compound & space group & case & theory & calculated band gap [eV] & measured \\
\hline
AuIn$_2$ & No. 225 & +0.75% uniaxial strain along [111] & HSE06 hybrid DFT & 0.0 & unstrained AuIn2 (Fm-3m): band gap = 0 eV (a metal, no gap) \\
Ca$_2$BiInS$_5$ & No. 36 & at 6 GPa & HSE06 hybrid DFT & 2.4 & - \\
As$_3$Cl$_{14}$Br & No. 87 & - & r²SCAN0 & 2.5 & - \\
CaTl$_2$MoWO$_8$ & No. 160 & - & r²SCAN50 & 6.9 & - \\